{"formula": "gas-phase dissociative electron attachment e⁻ + HfCp(NH2)2 → Hf(NH2)2 + Cp⁻", "xc": "PBE0-D3(BJ)//ωB97X-D3(BJ)", "remark": "not checked against measurements; the spin-orbit correction may lower a closed shell slightly too much", "thermodynamic threshold (T = 0 K) [eV]": 2.63}
{"formula": "Ge-doped monoclinic ZrO2 (P21/c) with 12.5% of the cations substituted and the dopants clustered on neighboring sites", "case": "stress-free, Zr28Ge4O64 cell", "xc": "r2SCAN meta-GGA", "remark": "not checked against measurements; the monoclinic phase is strongly distorted", "calculated bandgap (counting any defect levels) [eV]": 4.0}